First-principles data

[r2SCAN+U] ZnGaCrO4 (space group Imma, #74): mean Bader basin volume (Zn) = 10.7 Å³, mean Bader basin volume (Ga) = 6.9 Å³, mean Bader basin volume (Cr) = 7.6 Å³, mean Bader basin volume (O) = 11.8 Å³
[r2SCAN+U] Ni(SeO3)2 (space group P21/c): mean Bader basin volume (Ni) = 6.6 Å³, mean Bader basin volume (Se) = 14.4 Å³, mean Bader basin volume (O) = 13.6 Å³
[r2SCAN] Ba8Pd5Pt (space group I-4): mean Bader basin volume (Ba) = 29.6 Å³, mean Bader basin volume (Pd) = 38.5 Å³, mean Bader basin volume (Pt) = 39.7 Å³
[r2SCAN] Pd2Pt4In2B (space group I4/mmm): mean Bader basin volume (Pd) = 15.6 Å³, mean Bader basin volume (Pt) = 18.2 Å³, mean Bader basin volume (In) = 14.4 Å³, mean Bader basin volume (B) = 5.2 Å³